Computed values

* MnSc5Nb6O24 [P-1], element: O: r2SCAN meta-GGA energy of a vacancy of O in a face 2.79 eV
* Ti4VC4N [I4/m]: r2SCAN meta-GGA formation energy -1.07 eV per atom
* ordered Hf0.25Ti0.75O2 [P2/c]: HSE06 hybrid DFT calculated band gap 4.48 eV
* ZnSnP2 [P3m1]: r2SCAN+rVV10 calculated band gap 0.00 eV; vs measured: ZnSnP2 (I-42d): band gap 1.66 eV (298 K, direct)
* CsTaF6 [R-3]: HSE06 hybrid DFT calculated band gap 8.68 eV
* Cu3AsS4 [P-43m]: r2SCAN meta-GGA calculated band gap 0.00 eV; vs measured: Cu3AsS4 (phase not stated): band gap 1.24 eV (298 K)
* LaTiSbO6 (10-11) [P312]: r2SCAN meta-GGA surface energy 0.98 J/m²
* Bi2Ru2O7 pyrochlore: r2SCAN meta-GGA largest atomic moment 0.97 μB, magnetisation 0.00 T, size of the spin polarisation at Fermi level 0.00 %, lead of parallel spins over the best other order -79 meV per magnetic atom